Computed values

Crystal, Symmetry, Case, Theory, Remark, Result
Zn2SeTe, R3m, "(11-20) surface, 6.3 Å film", HSE06@PBE, -, VBM depth below vacuum 6.02 eV
rutile-type iridium dioxide(1 0 0) surface, -, 11.2 Å film, PBE, doubtful: it includes the strain energy of another functional's geometry, specific surface energy 1.89 J/m^2
orthorhombic TiWAl₄(0 1 0) surface, "Amm2, No. 38", 3.9 Å film, PBE, -, electron work function 4.29 eV
AlTaO4, C2/m, "(100) surface, 5.8 Å film", LDA, -, VBM depth below vacuum 7.88 eV